First-principles data

Crystal	Space group	Method	Remark	Total magnetic moment per atom [Bohr magnetons per atom]
Ni4CoAsTe2	R-3m, rhombohedral	DFT-r2SCAN	-	0.00
BeMg2O3	Pm, monoclinic	DFT-r2SCAN	-	0.00
ZrHfNi2S6	P3m1, trigonal	r²SCAN+rVV10	-	0.01
Cs2Fe2VO9P	C2/m, monoclinic	r²SCAN+U	-	0.00
AuRb	Cmcm, orthorhombic	DFT-r2SCAN	-	0.00
Sn2Ga2O5	Pnma, orthorhombic	r²SCAN+rVV10	-	0.00
PtGeO3	P21/c, monoclinic	DFT-r2SCAN	-	0.00
Ba3Ta4O12	P4/mmm	DFT-r2SCAN	-	0.00
Ga2Te3	Cc, monoclinic	r²SCAN+rVV10	-	0.00
SrLaCoSbO6	Pc	r²SCAN+U	-	0.00
α-LiSiON	-	DFT-r2SCAN	-	0.00
Tl2O	P-3m1	r²SCAN+rVV10	-	0.00
V3Al4MgB4O16	Pm, monoclinic	r²SCAN+U	-	0.00
Mg3O2(SeO3)	P-1	r²SCAN+rVV10	-	0.00
ordered SnTe0.5S0.5	R-3m, rhombohedral	r²SCAN+rVV10	-	0.00
Sc3Ge	Cmcm, orthorhombic	DFT-r2SCAN	-	0.00
ZrCo3O5	Pc, monoclinic	r²SCAN+U+rVV10	-	0.00
Gd2IrO5	P42/m	DFT-r2SCAN	the magnetic order is undecided	0.12
GeW2O7	Pnma, orthorhombic	r²SCAN+U+rVV10	-	0.00
MnB3	P-6m2, hexagonal	DFT-r2SCAN	-	0.00
Tc3Cu2Sr3O10	P1, triclinic	r²SCAN+U	-	0.00
Cr2GeC	P63/mmc	DFT-r2SCAN	the magnetic order is undecided	0.15
NiAg4Te4	P-3m1, trigonal	r²SCAN+rVV10	the magnetic order is undecided	0.10
Sc3InSe4	Pm	r²SCAN+rVV10	-	0.00
ZrNO4	P21/m, monoclinic	r²SCAN+rVV10	-	0.00
Mg3La2Ge3	R-3m, rhombohedral	DFT-r2SCAN	-	0.00
Ca2BaO3	P3, trigonal	DFT-r2SCAN	-	0.00
IrBi6O12	R-3, rhombohedral	DFT-r2SCAN	the magnetic order is undecided	0.00
IrCo2O4	Pmn21, orthorhombic	r²SCAN+U	-	0.00
BaCo2O3	I41/amd	DFT-r2SCAN	-	0.00
OsNaSiO5	C2/c, monoclinic	DFT-r2SCAN	-	0.00
TaNb3N6	Pmc21	DFT-r2SCAN	-	0.00